1. Ag2GeMgTe4 [I-42m, No. 121]: hybrid DFT (HSE06) calculated E_g (direct) 0.81 eV
2. bismite (Bi2O3): r2SCAN+rVV10 mass per unit volume 9.52 g/cc, E_compound − E_competing phases -50 meV per atom, E_coh 4.07 eV/atom; vs experimental value: density = 9.371 g/cm³ (α (bismite), 298 K, X-ray density), cohesive energy = 1735.6 kJ/mol, or 3.5977 eV per atom (298.15 K, enthalpy of atomisation at 298 K)
3. HgMgP4Si2 [I-4, No. 82]: AMSET without the carriers' screening of phonons (r2SCAN's bands fitted to HSE06's, with spin-orbit coupling) hole mobility at 900 K (AMSET) 8 cm² V⁻¹ s⁻¹, (S²σ)_max for hole doping (AMSET, T = 900 K) 28.1 μW/(cm K²), AMSET-predicted Seebeck coefficient α at n_h = 10¹⁹ cm⁻³ and T = 900 K 584 μV K⁻¹, peak p-type ZT at 900 K with an assumed lattice thermal conductivity 1.55, AMSET hole mobility along the second-best axis at 900 K 8 cm² V⁻¹ s⁻¹, Fröhlich scattering rate for holes in the pristine material at 900 K 168.9 per ps
4. CaMg5O6 [C2/m]: Boltzmann equation in r2SCAN anisotropy factor κ_lat(max)/κ_lat(min) at room temperature from the BTE with the r2SCAN meta-GGA 1.17, lowest directional κ_L at room temperature (r2SCAN, phonon BTE) 13.47 W/(m K), mean fractional phonon linewidth ⟨Γ/ω⟩ at room temperature from r²SCAN 1.3 %, r2SCAN direction-averaged lattice thermal conductivity κ_L at room temperature 14.67 W/(m K)